Simulation summary

DFT (PBEsol) run on CeHg (Pm-3m) finished: near-Fermi-level density of states (DOS, window half-width ≈ 0.2 eV) = 5.098 states/eV per atom, ⟨v_F⟩ = 0.911 10⁵ m/s, spin polarization near E_F = 81.09 %, largest on-site spin moment = 0.979 μB
DFT (r2SCAN) run on (100)-oriented CaBiO2I surface (I4mm), film thickness 8.0 Å finished: specific surface energy = 0.56 J/m^2
DFT (PBEsol) run on HfZr3Pd2 (P4mm) finished: volume = 19.2 Å³ per atom
MACE-MPA-0 (machine-learned potential) run on SrIr2Si2 (P4/nmm) finished: lowest zone-center optical phonon frequency (negative if imaginary) = 57.98 cm^-1